DFT (PBEsol) gives Ge₆O (No. 162) (remark: doubtful) a density of states N(E) averaged over approximately EF ± 0.2 eV of 0.474 states/eV per atom. AM05 predicts that Cd₂SnSSe₂ (No. 164) has a density of states N(E) averaged over approximately EF ± 0.2 eV of 0.097 states/eV per atom. OFR2 predicts that WCu₇ (No. 225) has a density of states N(E) averaged over approximately EF ± 0.2 eV of 1.016 states/eV per atom. rev-vdW-DF2 gives HfSnS₄ (No. 12) (under biaxial strain of +3% in the (100) plane, other dimensions fixed) a density of states N(E) averaged over approximately EF ± 0.2 eV of 0.126 states/eV per atom, a strain energy Es of 17.44 meV per atom and an average in-plane stress (σxx + σyy)/2 (tensile > 0) of 3.958 GPa. SCAN+rVV10 gives K2Cu (P6/mmm) a density of states N(E) averaged over approximately EF ± 0.2 eV of 0.391 states/eV per atom and a mean Fermi speed of 6.407 10⁵ m/s. optB88-vdW gives RbSbH6 (Pmmm) (at 2.5 GPa) a density of states N(E) averaged over approximately EF ± 0.2 eV of 0.110 states/eV per atom. r2SCAN+D3(BJ) gives In₄AlN₃As₂ (No. 8) a density of states N(E) averaged over approximately EF ± 0.2 eV of 0.064 states/eV per atom. DFT (PBEsol) predicts that Nb₃Ni₄ (No. 139) (under biaxial strain of +1.5% in the (110) plane, other dimensions fixed) has a density of states N(E) averaged over approximately EF ± 0.2 eV of 0.707 states/eV per atom, a strain energy Es of 8.337 meV per atom and an average in-plane stress (σxx + σyy)/2 (tensile > 0) of 6.970 GPa. DFT-LDA gives MoB (No. 141) (under uniaxial strain of +3% in the [001] direction, other dimensions fixed) a density of states N(E) averaged over approximately EF ± 0.2 eV of 0.360 states/eV per atom. r2SCAN meta-GGA predicts that AuAl (No. 198) has a density of states N(E) averaged over approximately EF ± 0.2 eV of 0.170 states/eV per atom. WC predicts that LuNi₄Ga₂Al (No. 166) has a density of states N(E) averaged over approximately EF ± 0.2 eV of 0.479 states/eV per atom. r2SCAN+rVV10 gives MnPdP (No. 129) a density of states N(E) averaged over approximately EF ± 0.2 eV of 0.302 states/eV per atom, a spin polarization near the Fermi level of 80.43 % and a maximum local spin moment of 4.036 Bohr magnetons. DFT-LDA gives SrMnAs (P4/nmm) (at 4.5 GPa) a density of states N(E) averaged over approximately EF ± 0.2 eV of 0.579 states/eV per atom, a spin polarization near the Fermi level of -28.79 % and a maximum local spin moment of 1.739 Bohr magnetons. DFT (PBEsol) gives Sr₂FeCrSe₆ (No. 225) (8 GPa) a density of states N(E) averaged over approximately EF ± 0.2 eV of 0.864 states/eV per atom, a spin polarization near the Fermi level of 11.52 % and a maximum local spin moment of 2.548 Bohr magnetons. DFT (PBEsol) gives NbWGe2Si2 (C2/m) (+1.6% biaxial strain in the (001) plane) a density of states N(E) averaged over approximately EF ± 0.2 eV of 0.256 states/eV per atom, a strain energy Es of 8.849 meV per atom and an average in-plane stress (σxx + σyy)/2 (tensile > 0) of 6.133 GPa. DFT (PBEsol) gives Ti₃Mo₅ (No. 123) a density of states N(E) averaged over approximately EF ± 0.2 eV of 1.042 states/eV per atom and a structural energy difference relative to the Cmmm form of -43.58 meV per atom. DFT (PBEsol) gives Rh3Al (Pmmn) a density of states N(E) averaged over approximately EF ± 0.2 eV of 0.878 states/eV per atom. r2SCAN meta-GGA gives NbRe (Cmmm) a density of states N(E) averaged over approximately EF ± 0.2 eV of 0.528 states/eV per atom and a mean Fermi speed of 7.477 10⁵ m/s. HSE06 hybrid DFT gives NbB2 (R-3m) a density of states N(E) averaged over approximately EF ± 0.2 eV of 0.101 states/eV per atom. DFT (PBEsol) predicts that TaSi₃C₂Ge₂ (No. 115) (remark: doubtful) has a density of states N(E) averaged over approximately EF ± 0.2 eV of 0.314 states/eV per atom. rVV10+SOC predicts that TiSi2-type TiGe₂ has a density of states N(E) averaged over approximately EF ± 0.2 eV of 0.391 states/eV per atom. DFT (PBEsol) gives MnFeCo2Ni (Fmm2) (+2.4% biaxial strain in the (001) plane) a density of states N(E) averaged over approximately EF ± 0.2 eV of 1.513 states/eV per atom, a spin polarization near the Fermi level of -14.17 %, a maximum local spin moment of 2.251 Bohr magnetons, a strain energy Es of 14.31 meV per atom and an average in-plane stress (σxx + σyy)/2 (tensile > 0) of 8.402 GPa. TM predicts that Ta2Ru4NiPt (P4/mmm) (on the lattice of Ta2Ru4CoNi) has a density of states N(E) averaged over approximately EF ± 0.2 eV of 0.761 states/eV per atom. LAK gives Hf₃Co₃GeSi₂ (No. 174) a density of states N(E) averaged over approximately EF ± 0.2 eV of 0.587 states/eV per atom.